1. hexagonal AlB4Mg (No. 191): isotropic Eliashberg theory in r²SCAN isotropic Eliashberg T_c (r2SCAN) 0.0 K [experiment: AlB4Mg (phase not stated): superconducting temperature = 12 K]
2. BeAl3 (Pm-3m): isotropic Eliashberg theory in r²SCAN isotropic Eliashberg T_c (r2SCAN) 5.0 K
3. Ir3Be2Si (P-3m1): isotropic Eliashberg theory in r²SCAN isotropic Eliashberg T_c (r2SCAN) 0.0 K
4. orthorhombic AlMoNb2Zr2 (No. 40): isotropic Eliashberg theory in r²SCAN isotropic Eliashberg T_c (r2SCAN) 10.3 K
5. CuBe4 (P-3m1): isotropic Eliashberg theory in r²SCAN isotropic Eliashberg T_c (r2SCAN) 0.3 K
6. tetragonal Al2NbZn (No. 123): isotropic Eliashberg theory in r²SCAN isotropic Eliashberg T_c (r2SCAN) 0.5 K
7. Ir2BeB2 (I4/mmm): isotropic Eliashberg theory in r²SCAN isotropic Eliashberg T_c (r2SCAN) 0.0 K
8. orthorhombic H3Li2Pd (No. 71): isotropic Eliashberg theory in r²SCAN isotropic Eliashberg T_c (r2SCAN) 15.0 K
9. La3AlO (Pm-3m): isotropic Eliashberg theory in r²SCAN isotropic Eliashberg T_c (r2SCAN) 0.0 K
10. antiperovskite AlLa3N (No. 221): isotropic Eliashberg theory in r²SCAN isotropic Eliashberg T_c (r2SCAN) 0.1 K
11. cubic La3NPb (No. 221): isotropic Eliashberg theory in r²SCAN isotropic Eliashberg T_c (r2SCAN) 2.1 K
12. hexagonal HLiPd (No. 187): isotropic Eliashberg theory in r²SCAN isotropic Eliashberg T_c (r2SCAN) 0.5 K
13. tetragonal Au2Pd (No. 139): isotropic Eliashberg theory in r²SCAN isotropic Eliashberg T_c (r2SCAN) 0.0 K
14. cubic KO6Os2 (No. 225): isotropic Eliashberg theory in r²SCAN isotropic Eliashberg T_c (r2SCAN) 0.0 K [experiment: KO6Os2 (β-pyrochlore, Fd-3m): superconducting temperature = 9.6 K (dc magnetization)]
15. orthorhombic PbPtSr (No. 62): isotropic Eliashberg theory in r²SCAN isotropic Eliashberg T_c (r2SCAN) 0.1 K
16. AuTlPb (F-43m): isotropic Eliashberg theory in r²SCAN isotropic Eliashberg T_c (r2SCAN) 2.3 K
17. cubic palladium monohydride (No. 216): isotropic Eliashberg theory in r²SCAN isotropic Eliashberg T_c (r2SCAN) 0.2 K [experiment: PdH (phase not stated): superconducting temperature = 8.8 K (stoichiometric, zero pressure)]
18. SrPtSb-type AsBaPt: isotropic Eliashberg theory in r²SCAN isotropic Eliashberg T_c (r2SCAN) 4.4 K
19. tetragonal Lu2NiPd (No. 123): isotropic Eliashberg theory in r²SCAN isotropic Eliashberg T_c (r2SCAN) 0.0 K
20. Heusler Au2InY: isotropic Eliashberg theory in r²SCAN isotropic Eliashberg T_c (r2SCAN) 1.6 K
21. tetragonal AcK2Nb2O7 (No. 139): isotropic Eliashberg theory in r²SCAN isotropic Eliashberg T_c (r2SCAN) 0.0 K
22. Sr5Al5Si3H2 (R3m): isotropic Eliashberg theory in r²SCAN isotropic Eliashberg T_c (r2SCAN) 1.1 K
23. C54 TiGe2 (Fddd): isotropic Eliashberg theory in r²SCAN isotropic Eliashberg T_c (r2SCAN) 0.0 K
24. trigonal PdTe3Tl2 (No. 164): isotropic Eliashberg theory in r²SCAN isotropic Eliashberg T_c (r2SCAN) 2.4 K